Calculated properties

Calculations on the recoil ejection of Cl from the surface of chlorinated monoclinic HfO2(-111), with 2.3 terminal Cl and 6.9 bridging Cl per nm² (kick 25° from the outward normal at a random open azimuth to the Cl atom, which has 1 Cl-Hf bond to the surface and is outermost, 1.31 nm² cell at 0 K) with r2SCAN meta-GGA (remark: not checked against measurements) yield an energy to remove a neutral Cl atom to infinity without relaxation of 5.28 eV.

Calculations on the recoil ejection of Cl from the surface of Cl-modified (100) Si (2×1 reconstruction, starting termination of 1 OH + 1 H per dimer, OH on one side of the row only, 0.8 Cl-for-OH substitutions per nm²) (kick along the outward normal to the Cl atom, which has 1 Cl-Si bond to the surface and lies 0.14 Å below the highest atom, 1.18 nm² cell at 0 K) with HSE06 on r²SCAN geometries (remark: the same calculation in r2SCAN missed its lab check on differences between elements' cohesive energies) yield an energy to remove a neutral Cl atom to infinity without relaxation of 4.18 eV.

Calculations on the recoil ejection of Cl from the surface of initially bare TiN(100), then modified (added Cl: 2.8 per nm²) (kick along the outward normal to the Cl atom, which has 1 Cl-Ti bond to the surface and is outermost, 0.71 nm² cell at 0 K) with PBEsol on r²SCAN geometries (remark: not checked against measurements) yield an energy to remove a neutral Cl atom to infinity without relaxation of 4.39 eV.

With PBEsol on r²SCAN geometries, we obtain for the recoil ejection of GeH2 from the surface of Si₀.₅Ge₀.₅(100)-(2×1):H surface (initially one H per dimer atom) with HCl added at a coverage of 4.9 nm⁻² (kick along the outward normal to the group GeH2 as a whole, which has 1 Ge-Si and 1 Ge-Ge bonds to the surface and whose Ge lies 3.36 Å below the highest atom, 1.22 nm² cell at 0 K) (remark: not checked against measurements) a frozen-fragment dissociation energy for loss of neutral GeH₂ of 4.38 eV.

With RPBE on r²SCAN geometries, we obtain for the recoil ejection of OH from the surface of rearranged form of amorphous SiO2 with OH (kick along the outward normal to the group OH as a whole, which has 1 O-Si bond to the surface and whose O lies 0.31 Å below the highest atom, 1.45 nm² cell at 0 K) (remark: not checked against measurements; a learned potential made the glass) a frozen-fragment dissociation energy for loss of neutral OH of 5.69 eV.